First-principles data

CsLiSnS2 in C2/m by r2SCAN+rVV10 → distance to the convex hull 17 meV atom⁻¹, atomization energy per atom 3.54 eV atom⁻¹, density 3.85 g/cm^3, ΔEf with SOC -1.134 eV atom⁻¹
Y6PaO12 in R-3 by r2SCAN → Pa–O nearest-neighbor distance 2.17 Å, Y–O nearest-neighbor distance 2.23 Å